First-principles data

Crystal	System	Functional	Remark	QTAIM charge of the reacting Si atom in the transition state [e]	QTAIM charge of the reacting H atom in the transition state [e]
α-cristobalite SiO2(101) with 4.9 single silanols per nm²	etch step (*O)2SiF2 + MeOH(g) → (*O)SiF2(OCH3) + *OH (MeOH breaking the Si-O back bond; once the site has reacted with 1 HF), 1.63 nm² cell	r2SCAN+rVV10	charges from the smooth valence density	3.27	0.66